Simulation summary

slab model of the monoclinic Hf$_{0.5}$Zr$_{0.5}$O$_{2}$ (111) surface (P21/c, free-standing, 2 cation layers), bare, with alternating planes of hafnium and zirconium; r²SCAN+rVV10 (remark: not checked against measurements); cation layer 1 effective coordination number (layers numbered from the surface, mean of top and bottom): 5.5